Calculated properties

## FeVMoO7 [R-3]
r2SCAN+U results
mean altermagnetic splitting: 0.000 eV
largest altermagnetic splitting: 0.00 eV
spin polarisation of a current along its best direction: 0.0 %

## Li4Ag2F11 [Amm2]
r²SCAN results
mean altermagnetic splitting: 0.000 eV
largest altermagnetic splitting: 0.00 eV
spin polarisation of a current along its best direction: 0.0 %

## MnCl2 [Pbcn]
r2SCAN+U results
mean altermagnetic splitting: 0.045 eV
lead of the best altermagnetic order over the best other: 8.7 meV per magnetic atom

## ZnMnF4 [I41md]
r2SCAN+U results
mean altermagnetic splitting: 0.064 eV